## Cd3MnTe4 in Pmm2, Sb substituting for Te (next to 3 Cd and 1 Mn), 1 in 16
PET-OMat-S (machine-learned potential) results
substitutional energy: 1.26 eV

## Ga2BP3 in Cc, S substituting for P (site 2 of 3), 1 in 18
PET-OMat-S (machine-learned potential) results
substitutional energy: 0.21 eV

## rhombohedral Ga1 In1 O3 in R32, no. 155, $\mathrm{Sn_{In}}$ defect, 1 of 8 replaced
PET-OMat-S+D3(BJ) (machine-learned potential) results
substitutional energy: 0.22 eV

## TaWSe4, Fe substituting for Ta in a sheet, 1 in 6
r²SCAN results
remark: doubtful: it includes the strain energy of another functional's geometry
substitutional energy: 2.17 eV

## orthorhombic F4 Mn1 Ni1 in Cmmm, no. 65, $\mathrm{Bi_{Ni}}$ defect, 1 of 4 replaced
DFT-LDA results
remark: doubtful: it includes the strain energy of another functional's geometry
substitutional energy: 0.19 eV

## orthorhombic C3 Nb2 Ta1 in Immm, no. 71, $\mathrm{Bi_{Ta}}$ defect, biaxial ε$_∥$ = +2% in (001) ({110} in cubic indices), 1/5 substitution
PET-OMAD-S (machine-learned potential) results
substitutional energy: 7.15 eV

## Rh2As in Fm-3m, P substituting for As, 1 in 8
PET-OMat-S (machine-learned potential) results
substitutional energy: -0.87 eV

## tetragonal Au2 La1 Si2 in I4/mmm, no. 139, $\mathrm{Sb_{Si}}$ defect, (001)-oriented, in-plane biaxial strain of -1%, 1 of 10 sites doped
PET-OMat-S (machine-learned potential) results
substitutional energy: 0.62 eV